Calculated properties

With ωB97M-V/SMD//B3LYP-D4, we obtain for the first transition state in the aqueous cleavage of the Si-B bond of SiF3-BH3⁻ (a cluster model of boron-doped silicon) by OH⁻ (3 further explicit waters, etchant at 1 mol/L, associative path; at this point: Si-O forms) (remark: continuum solvation is poor at so high a charge) a bond order (Wiberg) of the Si–B linkage to the departing fragment of 0.99, an IAO charge on the central Si atom of 1.73 e, a leaving-boron IAO charge of -0.82 e and a Wiberg bond order (WBO) of the forming silicon–oxygen bond of 0.12.

With ωB97M-V/SMD//B3LYP-D4, we obtain for the intermediate in the aqueous cleavage of the Si-B bond of SiH2(OH)-BH3⁻ (a cluster model of boron-doped silicon) by water (helped by NH3) (3 further explicit waters, etchant at 1 mol/L, direct path with no adduct; at this point: with the bond whole) a bond order (Wiberg) of the Si–B linkage to the departing fragment of 0.27, an IAO charge on the central Si atom of 1.24 e and a leaving-boron IAO charge of -0.35 e.